DFT results

* LiBa3BiTe2 in Cmce, (100) surface: r2SCAN+rVV10 ionization potential 3.1 eV
* Y3Sb in P42/n, elements: metals: DFT-PBEsol energy of the cheapest swap of two unlike atoms 2.25 eV
* Ca₅CuO₆ in C2/m, no. 12: r2SCAN+U+rVV10 formation energy -2.8 eV/atom
* LiAl₇As₆Se₂ in Pmc2₁, no. 26: r2SCAN+rVV10 formation energy -0.8 eV/atom
* GaAlF₆ in Fm3̄m, no. 225, (1 0 0) face: DFT-r2SCAN surface energy 0.9 J/m2
* TaGaAs in I4/mmm, no. 139: DFT-r2SCAN magnetic moment 0.0 μB/atom
* Cs₁₃NaMgGe₁₆ in P2₁/c, no. 14, (1 1 1̄) face: DFT-r2SCAN (remark: may be polar) surface energy 0.2 J/m2
* TmCu₃I₃Cl₃ in C2/m, no. 12: DFT-r2SCAN formation energy -1.2 eV/atom